Q: What does scalar-relativistic r²SCAN give for an isolated pair of neutral Sc and Re atoms (lowest electronic state found, head-on collision, by centre-of-mass energy) (remark: not checked against measurements)?
A: The internuclear separation at closest approach for E = 300 eV is 0.839 Å, the internuclear separation at closest approach for E = 1000 eV is 0.620 Å and the internuclear separation at closest approach for E = 3000 eV is 0.4424 Å.